When MgCaC₆P (P3m1) (wavelength: 633, thickness: 10) is calculated with r2SCAN, the CIELAB b* is -10, the CIELAB chroma C*_ab is 10, the solar absorptance of a flat surface is 58 %, the light transmittance τ_v for a 10-nm-thick layer is 83 % and the spectral width of the hyperbolic region is 1.46 eV.

We ran PBEsol on TlCu₂Sr₂ (R3̄m) (wavelength: 555, thickness: 10) and found that its CIELAB b* is 13, its CIELAB chroma C*_ab is 13, its solar absorptance of a flat surface is 34 %, its visible light transmission (VLT) at 10 nm film thickness is 45 %, its spectral width of the hyperbolic region is 0.00 eV and its reflectance difference between polarizations at 555 nm is 14 points.

We ran PBEsol on Pt₂IrTiSc₂ (P4mm) (wavelength: 633, thickness: 10) and found that its CIELAB b* is 5, its CIELAB chroma C*_ab is 8, its solar absorptance of a flat surface is 41 %, its visible light transmission (VLT) at 10 nm film thickness is 38 %, its spectral width of the hyperbolic region is 0.00 eV and its reflectance difference between polarizations at 633 nm is 7 points.

When palladium ditelluride (Pa3̄) (wavelength: 250, thickness: 10) is calculated with PBEsol, the CIELAB b* is 7, the CIELAB chroma C*_ab is 7, the solar absorptance of a flat surface is 35 %, the visible light transmission (VLT) at 10 nm film thickness is 21 %, the spectral width of the hyperbolic region is 0.00 eV and the reflectance difference between polarizations at 250 nm is 0 points.

We ran PBEsol on SnSb₂ (P3̄m1) (wavelength: 300, thickness: 10) and found that its CIELAB b* is 0.00, its CIELAB chroma C*_ab is 0.00, its solar absorptance of a flat surface is 8 %, its visible light transmission (VLT) at 10 nm film thickness is 20 %, its spectral width of the hyperbolic region is 0.00 eV and its reflectance difference between polarizations at 300 nm is 1 points.

We ran PBEsol on MgCaLi (Imma) (wavelength: 350, thickness: 10) and found that its CIELAB b* is 16, its CIELAB chroma C*_ab is 16, its solar absorptance of a flat surface is 19 %, its visible light transmission (VLT) at 10 nm film thickness is 64 %, its spectral width of the hyperbolic region is 0.00 eV and its reflectance difference between polarizations at 350 nm is 6 points.

When CsPd4Bi5 (P-6m2) (wavelength: 633, thickness: 10) is calculated with r²SCAN+rVV10, the CIELAB b* is 6, the CIELAB chroma C*_ab is 7, the solar absorptance of a flat surface is 31 %, the visible light transmission (VLT) at 10 nm film thickness is 31 %, the spectral width of the hyperbolic region is 0.02 eV and the reflectance difference between polarizations at 633 nm is 17 points.

When niobium tetratelluride (P4/mcc) (wavelength: 633, thickness: 10) is calculated with r2SCAN, the CIELAB b* is 0.00, the CIELAB chroma C*_ab is 1, the solar absorptance of a flat surface is 56 %, the visible light transmission (VLT) at 10 nm film thickness is 25 %, the spectral width of the hyperbolic region is 0.00 eV and the reflectance difference between polarizations at 633 nm is 17 points.

We ran r²SCAN+rVV10 on BaMg2SnBi (P4/nmm) (wavelength: 633, thickness: 10) and found that its CIELAB b* is -5, its CIELAB chroma C*_ab is 5, its solar absorptance of a flat surface is 50 %, its visible light transmission (VLT) at 10 nm film thickness is 20 %, its spectral width of the hyperbolic region is 0.80 eV and its reflectance difference between polarizations at 633 nm is 9 points.

We ran r2SCAN on YCa₃Te₄ (Pm3̄m) (wavelength: 633, thickness: 10) and found that its CIELAB b* is -13, its CIELAB chroma C*_ab is 13, its solar absorptance of a flat surface is 71 %, its light transmittance τ_v for a 10-nm-thick layer is 92 % and its spectral width of the hyperbolic region is 0.00 eV.